Ca3Pd5Y2 [P4/mmm] / r2SCAN / mean atomic volume: 21.6 Å³/atom
BaGe3LaLi2(111) [Cmcm] / PBE / work function: 2.79 eV
YbPtSi [Pnma] / r2SCAN / volumetric mass density: 12.04 g/cm³ / formation energy ΔEcp relative to the most competing phases: -63 meV/atom / cohesive energy: 5.28 eV per atom / N(EF): 0.94 per eV per atom
La3Si2 [P4/mbm] / PBE / total magnetic moment per atom: 0.00 Bohr magnetons per atom
GaN: GaN with 1 Mg, 2 O and 1 H added, and 1 N removed, in charge state −2, structure df9ec6 / our DFT code (PBEsol) / energy relative to the initial configuration: -1.14 eV
Al6Au2C5V10 [R-3m] / r2SCAN / volumetric mass density: 6.53 g/cm³ / formation energy ΔEcp relative to the most competing phases: 26 meV/atom / cohesive energy: 5.46 eV per atom / N(EF): 0.56 per eV per atom
ZnBeS2 [Pmc21], no spin / r2SCAN+rVV10 / volumetric mass density: 3.42 g/cm³ / cohesive energy: 3.99 eV per atom
BaCu4Lu(0001) [P6/mmm] / r2SCAN / work function: 1.85 eV
zinc titanium nitride [P3m1] / HSE06+D3 / calculated energy band gap: 2.19 eV
LiBa2LuSi2 [P-4m2], (001) surface / r2SCAN+rVV10 / work function: 1.94 eV
mercury-doped GaAs containing 50 mol% InAs, with a dopant concentration of 10^20.1 cm⁻³, grown at 900 °C and anion share 0.75 / VASP (PBEsol) (remark: in holes, at the solubility limit) / log₁₀ of the upper limit on doping in cm⁻³: 19.60
RuSiY [Pnma] / r2SCAN / E_form: -0.86 eV per atom
AlGe2NaO6 [P21] / r2SCAN / volumetric mass density: 2.85 g/cm³ / formation energy ΔEcp relative to the most competing phases: 40 meV/atom / cohesive energy: 5.16 eV per atom
Cs3Pb10Rh6 [R-3m] / PBE / mean atomic volume: 35.9 Å³/atom
thallium hexachlorostannate [Fm-3m] / r2SCAN+rVV10 / total magnetic moment per atom: 0.00 Bohr magnetons per atom
ZrVSb [P4/nmm] / r2SCAN+rVV10 / total magnetic moment per atom: 0.00 Bohr magnetons per atom